Calculated properties

* aqueous species Y(H3SiO4)(OH)(H2O)6⁺, square antiprismatic, singlet, ligand bound by 1 O, protonated at O ×3; ligand, in any protonation state: silicate: ωB97M-V/SMD//B3LYP-D4 with 12 explicit outer waters total outer-water charge (IAO) 0.28 e
* gas-phase abstraction Cu(P(CH3)3)(acac) + O → Cu(P(CH2)(CH3)2)(acac) + OH, acac: acetylacetonate: ωB97X-D3(BJ) Hirshfeld partial charge on the Cu atom of the first product 0.46 e, newly formed O–H bond distance in product 2 0.98 Å, Mayer bond order of the second product's new oxygen–hydrogen bond 0.99, Hirshfeld partial charge q(O) in the second product -0.17 e
* HF2⁻ attack on a Zr(OH)3-OZr(OH)3 cluster representing ZrO2 with Zr–O bond rupture in aqueous medium, pathway with the entering group first bound to the metal, at 1 M etchant with 2 more explicit waters: LC-ωPBE-D3(BJ)/SMD//B3LYP-D4 (remark: this method missed its lab check; includes the metal's uptake of water; the metal may hold too few waters; forms with a further bridge, which can be much lower, were left out) IM3 free energy (ΔG) measured from the separate reactants at 25 °C with a new group other than water attached to the metal before bond cleavage -143.4 kJ mol⁻¹, G_rel of the 4th TS (Zr–O bond-breaking step, 25 °C, separated reactants as reference) -83.0 kJ mol⁻¹, G(product complex) − G(separated reactants) at 25 °C -95.5 kJ mol⁻¹
* isolated Ti adatom on single-layer MoTe2: r2SCAN+rVV10 (remark: this method missed its lab check on metal adatoms) E_ads (vs. isolated atom, negative = bound) -1.816 eV